DFT results

## Nb₃Mo₁₃ (space group No. 38)
HSE06 results
DOS near EF (about ±0.4 eV): 0.417 states/eV per atom

## MgZr3N (space group Cmcm), neutral Zr-on-Mg antisite, 30-atom cell
OFR2 results
DOS near EF (about ±0.4 eV): 0.675 states/eV per atom

## Pt4CoCuAl6 (space group I4/mmm)
BLYP results
DOS near EF (about ±0.4 eV): 0.347 states/eV per atom

## V₅S₄ (space group No. 87)
HSEsol results
DOS near EF (about ±0.4 eV): 0.365 states/eV per atom

## B2 TiRu, substitutional La on the Ti site, 1/16 substitution
r2SCAN results
DOS near EF (about ±0.4 eV): 0.341 states/eV per atom

## PtTe (space group No. 166), substitutional Ir on the Pt site, 1/14 substitution
r2SCAN+rVV10 results
DOS near EF (about ±0.4 eV): 0.447 states/eV per atom

## SrPdPO₅ (space group No. 15)
HSE06 results
DOS near EF (about ±0.4 eV): 0.084 states/eV per atom

## CsCl-type iron monosilicide, substitutional Sn on the Fe site, dopant: Sn, 25%
LDA results
DOS near EF (about ±0.4 eV): 0.660 states/eV per atom

## VNi2 (space group C2/m)
SG4 results
DOS near EF (about ±0.4 eV): 0.873 states/eV per atom

## TaIr₅Al₄ (space group No. 123), neutral antisite Al on the Ir sublattice (8-fold site), 40-atom simulation cell
PBEsol results
DOS near EF (about ±0.4 eV): 0.248 states/eV per atom

## Rh₃InPbS₂ (space group No. 166)
PBEsol results
DOS near EF (about ±0.4 eV): 0.326 states/eV per atom

## Pd₄Cu (space group No. 139), substitutional Ag on the Cu site, 1/5 substitution
vdW-DF-C09 results
DOS near EF (about ±0.4 eV): 1.489 states/eV per atom